First-principles data

Compound	System	Functional	Remark	Log10 of the equilibrium fractional coverage by the intact molecule, ignoring reactions (400 °C)
methylated amorphous SiO2 (a model of SiOCH), with 2.8 Si-CH3 and 1.4 OH per nm²	MoO2Cl2 adsorbed on a full inhibitor layer of acetic acid (bound by AcOH + OH* → C2H3O2* + H2O; 0.7 per nm²), 1.45 nm² cell, gas at 10 Pa	transition-state theory on optB88-vdW//r2SCAN+rVV10	not checked against measurements; one patch of a glass that a learned potential made; the slab may have a lower form; with estimated vibrations	-8.7